Crystal  Symmetry  Case  Functional  Remark  Result  experiment
CoFe2Mn2  Cm  biaxial ε_∥ = +3.6%, (001) plane  DFT-PBEsol  doubtful  cell volume per atom 10.6 Å³ per atom  -
PbGe2Se3  P-3m1  biaxial ε_∥ = -0.8%, (0001) plane  DFT-PBE  -  length of lattice vector a 4.089 Å; unit-cell edge length c 10.27 Å; density 6.581 g/cm^3; mean nearest-neighbour (NN) spacing 2.880 Å; shortest Se–X distance (X in the first shell) 2.841 Å; longest center-to-vertex distance in the Se coordination polyhedron 3.068 Å  -
SnInLu  Imma  -  DFT-PBE  -  E_form -0.19 eV/atom  -
Sb2S3  C2/m  -  PBE0@PBE  -  calculated E_g 2.00 eV  Sb2S3 (orthorhombic): band gap = 1.7 eV (0 K, approximate)
orthorhombic SiS2  Ibam  at p = 2 GPa  PBE+D3(BJ)  -  lowest zone-center optical phonon frequency (negative if imaginary) 114.5 cm^-1; average ε_∞ 4.886; isotropically averaged refractive index n(λ → ∞) 2.211  -
InVP2Br2  P-6m2  -  DFT (LDA)  -  cell volume per atom 21.8 Å³ per atom  -
CoFe3Li4Se8  R-3m  -  DFT-PBEsol  -  cell volume per atom 16.4 Å³ per atom  -
MnFe2CoGe2  P3m1  -  SevenNet-l3i5 (machine-learned potential)  -  E_form -0.18 eV/atom  -
AlInO3  P6_3/mmc  biaxial ε_∥ = +1.5%, (0001) plane  DFT (r2SCAN)  -  hole conductivity effective mass (directional harmonic mean) 1.426 m_e; energy difference ΔE with respect to the unstrained lattice 4.818 meV atom⁻¹; half-trace of the in-plane stress tensor (compression negative) 4.833 GPa  -
Cu4PtY  F-43m  -  DFT (LDA)  -  density 10.95 g/cm^3; mean nearest-neighbour (NN) spacing 2.563 Å; length of lattice vector a 6.886 Å; average Y-site bond length (16 nearest neighbors) 2.888 Å  -
PdTeSe  P3m1  -  DFT (LDA)  -  electronic DOS in a window of about ±0.2 eV centered on the Fermi energy 0.458 states/eV per atom; avg. Fermi velocity v_F 5.807 10⁵ m/s  -
ordered Ta1.5Nb0.5O5  Pmm2  -  DFT-PBE  -  m_e* 0.59 m_e  -